First-principles data

| crystal | symmetry | case | functional | remark | result |
|---|---|---|---|---|---|
| Hf2Ti2N3 | C2/m | - | PBEsol+DMFT | - | max. long-lived d moment (PM state) 0.100 Bohr magnetons; largest instantaneous d-shell magnetic moment 1.500 Bohr magnetons; quasiparticle mass renormalisation 1.111 |
| SrTa₂Nb₂O₆ | P4/mmm, No. 123 | neutral O monovacancy (4-fold site), 33-atom simulation cell | r²SCAN+rVV10 | - | N(E) within ~0.4 eV of EF 0.305 states/eV per atom |
| Li₂MnBr₅ | Cm, No. 8 | - | HSE06 | - | unit-cell edge length a 10.66 Å; unit cell dimension b 8.707 Å; c-axis lattice parameter 6.275 Å |
| CuInSn | P4/nmm, No. 129 | (1 0 0) surface plane, 6.7 Å thick | PBEsol | - | surface energy 0.72 J/m^2 |
| IrPt₄Pd₃ | I4/mmm, No. 139 | (1 0 0) surface plane, 5.8 Å thick | r²SCAN | doubtful | N(E) within ~0.2 eV of EF 1.742 states/eV per atom |
| GeSb₄S₇ | P2₁/m, No. 11 | - | DD-RSH-CAM | - | calculated maximum gap around the Fermi energy 1.604 eV; calculated HOMO-LUMO gap 1.604 eV |
| Zr₄ZnInC₂ | P6̄m2, No. 187 | (112̄0) surface plane, 6.6 Å thick | PBEsol | - | N(E) within ~0.2 eV of EF 0.693 states/eV per atom |
| TaV5 | P2/m | - | r²SCAN | - | N(E) within ~0.4 eV of EF 1.537 states/eV per atom |